zinc-blende SiGe, silicon-site mercury, an ordered alloy, charge 0, spin 1, about C3v symmetry, nucleus: Si with 4 Ge at 2.40 Å, 5.97 Å from the atom with the most spin, mean of 6 alike; DFT-HSE06 (remark: the ground state is unsure; the isotropic part lacks core polarization); isotropic part of the ²⁹Si hyperfine tensor -3.00 MHz; anisotropic ²⁹Si hyperfine constant b (A∥ = a + 2b) -1.24 MHz
zircon-type HfSiO<sub>4</sub>, hafnium-site bismuth, charge 0, spin 1/2, about D2d symmetry, nucleus: Si with 4 O at 1.62 to 1.63 Å, 3.03 Å from the atom with the most spin, mean of 2 alike; r2SCAN on HSE06 geometries (remark: the isotropic part lacks core polarization); isotropic part of the ²⁹Si hyperfine tensor 5.07 MHz; anisotropic ²⁹Si hyperfine constant b (A∥ = a + 2b) -0.53 MHz
3C-SiC (F-43m, No. 216), complex of silicon-site aluminum and silicon-site aluminum, 3C polytype, charge -1, spin 1/2, about C2v symmetry, nucleus: Si with 4 C at 1.87 to 1.90 Å, 4.78 Å from the atom with the most spin, mean of 2 alike; DD-PBE0 on HSE06 geometries (remark: the isotropic part lacks core polarization); isotropic part of the ²⁹Si hyperfine tensor 3.31 MHz; anisotropic ²⁹Si hyperfine constant b (A∥ = a + 2b) -1.93 MHz
beta-Si<sub>3</sub>N<sub>4</sub>, silicon-site osmium, charge -1, spin 1/2, about Cs symmetry, nucleus: Si with 4 N at 1.66 to 1.75 Å, 3.09 Å from the atom with the most spin, mean of 2 alike; DD-PBE0 on HSE06 geometries (remark: the isotropic part lacks core polarization); isotropic part of the ²⁹Si hyperfine tensor -33.6 MHz; anisotropic ²⁹Si hyperfine constant b (A∥ = a + 2b) -1.81 MHz
diamond cubic Si (Fd-3m), Bi on Si's site next to Zn on Si's site, charge 0, spin 1/2, about Cs symmetry, nucleus: Si with 3 Si at 2.33 to 2.35 Å and 1 Bi at 2.63 Å, 6.25 Å from the atom with the most spin; r2SCAN on HSE06 geometries (remark: probably depends on the cell's size; the isotropic part lacks core polarization); isotropic part of the ²⁹Si hyperfine tensor -4.52 MHz; anisotropic ²⁹Si hyperfine constant b (A∥ = a + 2b) -3.27 MHz
GaN, complex of gallium-site calcium and gallium-site silicon, charge +1, spin 1/2, about C1 symmetry, nucleus: Si with 4 N at 1.73 to 1.80 Å, part of the defect, 5.36 Å from the atom with the most spin; DD-PBE0 on HSE06 geometries (remark: the isotropic part lacks core polarization); isotropic part of the ²⁹Si hyperfine tensor 0.18 MHz; anisotropic ²⁹Si hyperfine constant b (A∥ = a + 2b) -0.10 MHz
cubic Y<sub>2</sub>O<sub>3</sub> (Ia-3, No. 206), complex of yttrium-site silicon and yttrium-site silicon, charge +1, spin 1/2, on the Y site with 6 O at a mean 2.28 Å and the Y site with 6 O at a mean 2.28 Å, about C1 symmetry, nucleus: Si with 4 O at 1.66 to 1.69 Å, part of the defect, 3.78 Å from the atom with the most spin; r2SCAN on HSE06 geometries (remark: this charge is never the stable one; the isotropic part lacks core polarization); isotropic part of the ²⁹Si hyperfine tensor -24.1 MHz; anisotropic ²⁹Si hyperfine constant b (A∥ = a + 2b) -0.76 MHz
α-quartz SiO<sub>2</sub> (P3<sub>2</sub>21, No. 154), complex of silicon-site aluminum and silicon-site hafnium, charge 0, spin 1/2, about C1 symmetry, nucleus: Si with 4 O at 1.60 to 1.62 Å, 3.48 Å from the atom with the most spin; r2SCAN on HSE06 geometries (remark: HSE06, which gave the structure, may spread the hole too far; the isotropic part lacks core polarization); isotropic part of the ²⁹Si hyperfine tensor 16.1 MHz; anisotropic ²⁹Si hyperfine constant b (A∥ = a + 2b) -0.75 MHz